According to r2SCAN, Ag2InBS4 (I-4) has an atomic volume of 20.2 Å3/atom. At the r2SCAN level, Pd2NiSn4 (R-3m) shows an atomic volume of 20.2 Å3/atom. At the PET-MAD-S 1.6+D3(BJ) (machine-learned potential) level, As₃BiCl₄Te₄ (Cm) shows an atomic volume of 28.5 Å3/atom. At the r2SCAN level, CuGa2AsTe2 (F222) shows an atomic volume of 25.7 Å3/atom.